Task: estimate the r2SCAN+rVV10 result for the reaction O-[C3H9Si]* + Hf(NMe2)4 → O-Hf(NMe2)3* + [C3H9Si]NMe2 (Hf(NMe2)4 = tetrakis(dimethylamido)hafnium) at a full inhibitor layer of (dimethylamino)trimethylsilane (bound by SiMe3(NMe2) + H* → SiC3H9* + C2H7N; 2.8 per nm²), less one molecule per cell, on hydroxylated wurtzite ZnO(0001), with 5.6 bridging OH per nm² (1.44 nm² cell) (remark: an unconfirmed saddle; the polar slab has an unscreened field).
Answer: Bader charge of the reacting O atom at the transition state -1.37 e, Bader charge of the reacting Si atom at the transition state 2.99 e, Bader charge of the reacting Hf atom at the transition state 2.59 e and Bader charge of the reacting N atom at the transition state -1.43 e

Q: What does transition-state theory on ωB97M-V//r2SCAN+rVV10 give for the reaction RuCp2 → Ru(C5H5)* + C5H5* (RuCp2 = bis(cyclopentadienyl)ruthenium) on hydroxylated m-HfO2(-111) (2.3 terminal OH/nm², 2.3 bridging OH/nm²) (1.31 nm² supercell, gas pressure 10 Pa) (remark: r2SCAN+rVV10 missed its lab check on sticking probabilities; the adsorbed and transition states count from slightly different forms of the surface; the product can fall back, so it assumes a further step that takes 1 s; with estimated vibrations)?
A: The log10 of the net rate per site in s⁻¹, ignoring competing reactions (150 °C) is -21.7, the log10 of the net rate per site in s⁻¹, ignoring competing reactions (250 °C) is -20.0, the log10 of the net rate per site in s⁻¹, ignoring competing reactions (350 °C) is -18.9 and the log10 of the net rate per site in s⁻¹, ignoring competing reactions (450 °C) is -18.0.

Q: What does rev-vdW-DF2//r2SCAN+rVV10 give for the reaction Mo(C6H6)2 → C12H11Mo* + H* (by C-H scission) on wurtzite CoO(0001) with 5.7 bridging OH per nm² (a model of cobalt's native oxide) (1.40 nm² cell) (remark: r2SCAN+rVV10 missed its lab check on barriers; a lower path may exist; this method nearly closes the oxide's gap)?
A: The activation barrier (from the adsorbed state) is 1.57 eV.

Q: What does optB88-vdW//r2SCAN+rVV10 give for the reaction Al(iBu)3 → Al(iBu)2* + iBu* (Al(iBu)3 = triisobutylaluminium) at a full inhibitor layer of aniline (bound by aniline → C6H6N* + ½ H2; 2.7 per nm²) on clean W(110) surface (1.48 nm² periodic slab model) (remark: not checked against measurements)?
A: The reaction energy (from the separated reactants to the adsorbed products) is 1.40 eV.

Q: What does transition-state theory on r2SCAN+rVV10 give for H2 adsorbed on amorphous WO3 with 4.1 OH per nm² (a model of tungsten's native oxide), carrying the product of O-H* + Mo(NMe2)4 → O-Mo(NMe2)3* + HNMe2 (1.46 nm² periodic slab model) (remark: not checked against measurements; one patch of a glass that a learned potential made; the precursor's own reaction is doubtful)?
A: The log10 of the prefactor of molecular desorption in s⁻¹ (250 °C) is 12.6, the log10 of the rate constant of molecular desorption in s⁻¹ (150 °C) is 12.6, the log10 of the rate constant of molecular desorption in s⁻¹ (250 °C) is 12.6, the log10 of the rate constant of molecular desorption in s⁻¹ (350 °C) is 12.6 and the log10 of the rate constant of molecular desorption in s⁻¹ (450 °C) is 12.6.

Task: estimate the ωB97M-V//r2SCAN+rVV10 result for the reaction O-[C5H10F3Si]* + MoO2Cl2 → O-MoO2Cl* + [C5H10F3Si]Cl at a full inhibitor layer of (dimethylamino)dimethyl(3,3,3-trifluoropropyl)silane (bound by SiMe2(C2H4CF3)(NMe2) + H* → SiC5H10F3* + C2H7N; 1.8 per nm²), less one molecule per cell, on amorphous Al2O3 with 7.2 OH/nm² (1.11 nm² periodic slab model) (remark: not checked against measurements; one patch of a glass that a learned potential made; the slab has a lower form).
Answer: transition-state energy (relative to the separated reactants) 0.15 eV, activation barrier (from the adsorbed state) 1.60 eV, reaction energy (from the separated reactants to the adsorbed products) -1.00 eV and reaction energy (from the separated reactants to the separated products) -0.35 eV

Q: What does transition-state theory on rev-vdW-DF2//r2SCAN+rVV10 give for methoxo(methyl)bis(methylcyclopentadienyl)hafnium adsorbed on Ru(0001) surface covered by a quarter monolayer of oxygen on hcp sites in a (2×2) pattern (1.01 nm² supercell, gas pressure 10 Pa) (remark: not checked against measurements; crowded by its periodic images)?
A: The log10 of the equilibrium fractional coverage by the intact molecule, ignoring reactions (250 °C) is -5.3.

Task: estimate the transition-state theory on optB88-vdW//r2SCAN+rVV10 result for the reaction MoF5* + H2 → MoHF4* + HF on a-MoO3:OH (4.1 nm⁻², Mo native-oxide model) after MoF6 chemisorption, O-H* + MoF6 → O-MoF5* + HF (1.46 nm² supercell, gas pressure 10 Pa) (remark: not checked against measurements; from a constrained structure, not a true saddle; one patch of a glass that a learned potential made; the precursor's own reaction is doubtful; with estimated vibrations).
Answer: Arrhenius activation energy of the reaction from the adsorbed state (250 °C) 1.61 eV, log10 of the rate constant of the reaction from the adsorbed state in s⁻¹ (250 °C) -4.0 and log10 of the reaction probability per collision (250 °C) -16.3

Task: estimate the transition-state theory on r2SCAN+rVV10 result for the reaction Ru(EtCp)2 → Ru(EtCp)* + EtCp* (Ru(EtCp)2 = bis(ethylcyclopentadienyl)ruthenium) on clean Ir(111) surface (1.02 nm² supercell, gas pressure 10 Pa) (remark: this method missed its lab check on sticking probabilities; a higher saddle may lie on the way; crowded by its periodic images; the adsorbed molecule has a nearly broken bond).
Answer: log10 of the net rate per site in s⁻¹, ignoring competing reactions (150 °C) 4.2, log10 of the net rate per site in s⁻¹, ignoring competing reactions (250 °C) 4.1, log10 of the net rate per site in s⁻¹, ignoring competing reactions (350 °C) 3.9 and log10 of the net rate per site in s⁻¹, ignoring competing reactions (450 °C) 3.7

Q: What does r2SCAN+rVV10 give for dichlorobis(cyclopentadienyl)hafnium adsorbed on bare Co(0001) (0.84 nm² cell) (remark: crowded by its periodic images; the adsorbed molecule has a nearly broken bond)?
A: The shortest distance from the molecule's Hf to the surface's Co is 2.49 Å, the shortest distance from the molecule's C to the surface's Co is 2.08 Å, the shortest distance from the molecule's Cl to the surface's Co is 2.38 Å, the elongation of the molecule's most stretched Hf-C bond on adsorption is 94 % and the net Bader charge of the adsorbed molecule is -0.73 e.

Q: What does r2SCAN+rVV10 give for the reaction MoF6 → MoF4* + F* + F* at a full inhibitor layer of butanethiol (bound by BuSH → C4H9S* + ½ H2; 5.9 per nm²), less one molecule per cell, on clean Mo(110) surface (1.54 nm² periodic slab model) (remark: not checked against measurements; from a constrained structure, not a true saddle; the inhibitors move aside, over an unknown barrier)?
A: The transition-state energy (relative to the separated reactants) is -2.74 eV.

Q: What does transition-state theory on r2SCAN+rVV10 give for HfCl4 adsorbed on a full inhibitor layer of butylsilane (bound by SiH3(nBu) → SiC4H11* + ½ H2; 6.1 per nm²), less one molecule per cell, on clean Cu(111) surface (1.48 nm² periodic slab model) (remark: not checked against measurements; with estimated vibrations)?
A: The Arrhenius activation energy of molecular desorption (250 °C) is 0.36 eV, the log10 of the prefactor of molecular desorption in s⁻¹ (250 °C) is 16.5, the log10 of the rate constant of molecular desorption in s⁻¹ (150 °C) is 12.1 and the log10 of the rate constant of molecular desorption in s⁻¹ (250 °C) is 13.0.

Q: What does transition-state theory on optB88-vdW//r2SCAN+rVV10 give for the reaction Ru(dmbd)(CO)3 → RuC9H10O3* (in which its C bonds to the surface's N; Ru(dmbd)(CO)3 = tricarbonyl(2,3-dimethylbutadiene)ruthenium) on bare c-TaN(100) (distorted) (1.54 nm² supercell, gas pressure 10 Pa) (remark: r2SCAN+rVV10 missed its lab check on sticking probabilities; a structure isn't fully relaxed; includes a rearrangement of the surface; its electronic state is in doubt; the adsorbed molecule has a nearly broken bond; the ideal slab's distortion is peculiar to this cell; with estimated vibrations)?
A: The log10 of the rate constant of the reaction from the adsorbed state in s⁻¹ (250 °C) is 0.0.

Q: What does transition-state theory on ωB97M-V//r2SCAN+rVV10 give for the reaction O-H* + Hf(MeCp)2Me(OMe) → O-Hf(MeCp)2Me* + MeOH (Hf(MeCp)2Me(OMe) = methoxo(methyl)bis(methylcyclopentadienyl)hafnium) on α-cristobalite SiO2(101) surface with a single-silanol density of 4.9 nm⁻² (1.63 nm² supercell, gas pressure 10 Pa) (remark: not checked against measurements)?
A: The Arrhenius activation energy of desorption of the gaseous product (250 °C) is 0.61 eV and the log10 of the rate constant of desorption of the gaseous product in s⁻¹ (250 °C) is 10.3.

Q: What does transition-state theory on r2SCAN+rVV10 give for the reaction O-H* + MoF6 → O-MoF5* + HF (with that O pulled off the surface in the product's settled form) on amorphous InGaZnO4 with 6.9 OH/nm² (1.16 nm² supercell, gas pressure 10 Pa) (remark: this method missed its lab check on sticking probabilities; a lower, reacted state exists; includes a rearrangement of the surface; one patch of a glass that a learned potential made; other bonds change too; the slab has a lower form; with estimated vibrations)?
A: The Arrhenius activation energy of the reaction from the adsorbed state (250 °C) is 1.23 eV, the log10 of the prefactor of the reaction from the adsorbed state in s⁻¹ (250 °C) is 13.4 and the log10 of the rate constant of the reaction from the adsorbed state in s⁻¹ (250 °C) is 1.5.

Task: estimate the rev-vdW-DF2//r2SCAN+rVV10 result for the reaction Ru(tmm)(CO)3 → Ru(tmm)(CO)2* + CO* (Ru(tmm)(CO)3 = tricarbonyl(trimethylenemethane)ruthenium) at a full inhibitor layer of 1-hexyne (bound by BuCCH → C6H9* + ½ H2; 5.6 per nm²), less one molecule per cell, on bare TiN(100) (1.78 nm² cell) (remark: not checked against measurements; from a constrained structure, not a true saddle; the top may be a constrained point on the way into the layer).
Answer: transition-state energy (relative to the separated reactants) 0.32 eV and shift of the transition-state energy by the inhibitor (inhibited less uninhibited surface, each at its best site) 0.62 eV

Q: What does transition-state theory on r2SCAN+rVV10 (no better than guessing on published processes) give for the initial uptake of MoCl5 with no inhibitor on bare Mo(110) versus hydroxylated rutile SnO2(110), with 4.7 terminal OH and 4.7 bridging OH per nm² (precursor pressure at the surface 10 Pa) (remark: this method missed its lab check on sticking probabilities; first steps on ideal surfaces, not a film's selectivity; this approach missed its lab check on selectivity; uptake on Mo(110) may be too high)?
A: The log10 of the uptake rate on Mo(110) over that on SnO2 (250 °C) is 0.0, the log10 of the uptake rate on Mo(110) over that on SnO2 (400 °C) is 0.0 and the log10 of the uptake rate on Mo(110) over that on SnO2 (550 °C) is 0.0.

Task: estimate the transition-state theory on rev-vdW-DF2//r2SCAN+rVV10 result for the reaction MoH2(C5H5)* + H2 → MoH3(C5H5)* + H* (with that H on an atom that held the fragment) on amorphous Si3N4 with 4.3 NH2 and 4.3 NH per nm², carrying the product of N-H* + MoCp2H2 → N-MoH2(C5H5)* + CpH (1.16 nm² supercell, gas pressure 10 Pa) (remark: not checked against measurements; its edge-sharing tetrahedra may be unusually reactive; one patch of a glass that a learned potential made; the slab has a lower form).
Answer: log10 of the reverse rate constant in s⁻¹ (250 °C) 8.4

Q: What does RPBE//r2SCAN+rVV10 give for the reaction Ti(NMe2)4 → Ti(NMe2)3* + NMe2* (Ti(NMe2)4 = tetrakis(dimethylamido)titanium) on disordered RuO2 layer on Ru(0001), with 3.8 OH per nm² (a model of ruthenium's native oxide) (1.57 nm² periodic slab model) (remark: r2SCAN+rVV10 missed its lab check on barriers; includes a change of the surface's moments; includes a rearrangement of the surface; its electronic state is in doubt; one patch of a glass that a learned potential made; other bonds change too)?
A: The activation barrier (from the adsorbed state) is 2.18 eV.

Task: estimate the transition-state theory on r2SCAN+rVV10 result for MoCl5 adsorbed on a full inhibitor layer of pyridine (bound by pyridine → C5H4N* + ½ H2; 4.2 per nm²) on clean Pt(111) surface (1.67 nm² periodic slab model) (remark: not checked against measurements; each molecule is taken to wait as the bound ion; the adsorbed precursor is ionized, so this holds only at about one per cell; with estimated vibrations).
Answer: Arrhenius activation energy of molecular desorption (400 °C) 2.16 eV, log10 of the prefactor of molecular desorption in s⁻¹ (400 °C) 16.8, log10 of the rate constant of molecular desorption in s⁻¹ (250 °C) -4.0, log10 of the rate constant of molecular desorption in s⁻¹ (400 °C) 0.7 and log10 of the rate constant of molecular desorption in s⁻¹ (550 °C) 3.6

Q: What does HSE06-D3(BJ)//r2SCAN+rVV10 give for the reaction MoCl5 → MoCl4* + Cl* at a full inhibitor layer of trimethoxy(propyl)silane (bound by Si(nPr)(OMe)3 + H* → SiC5H13O2* + CH4O; 1.6 per nm²), less one molecule per cell, on amorphous Ta2O5 with 4.7 OH/nm² (1.27 nm² periodic slab model) (remark: not checked against measurements; in the adsorbed product the ligand only bridges to the surface; one patch of a glass that a learned potential made; the slab has a lower form)?
A: The reaction energy (from the separated reactants to the adsorbed products) is -1.49 eV.

Task: estimate the transition-state theory on HSE06-D3(BJ)//r2SCAN+rVV10 result for the reaction MoO2(acac)2 → MoC10H14O5* + O* (MoO2(acac)2 = bis(acetylacetonato)dioxomolybdenum) on Si(100)-(2×1), with one H on each dimer atom (2.36 nm² cell, gas at 10 Pa) (remark: r2SCAN+rVV10 missed its lab check on sticking probabilities; other bonds change too).
Answer: log10 of the reverse rate constant in s⁻¹ (250 °C) -4.5

Task: estimate the transition-state theory on optB88-vdW//r2SCAN+rVV10 result for the reaction O-H* + MoCl5 → O-MoCl4* + HCl on Si0.5Ge0.5(100) terminated with OH on the Si atom and H on the Ge atom of every dimer, on alternate sides of the row (1.22 nm² supercell, gas pressure 10 Pa) (remark: not checked against measurements; one random arrangement of the alloy).
Answer: Arrhenius activation energy of desorption of the gaseous product (250 °C) 0.29 eV and log10 of the rate constant of desorption of the gaseous product in s⁻¹ (250 °C) 12.7